1. orthorhombic Sr$_3$Au$_2$O$_4$ [Pnnm, orthorhombic]: r2SCAN meta-GGA atomic volume 18 Å3/atom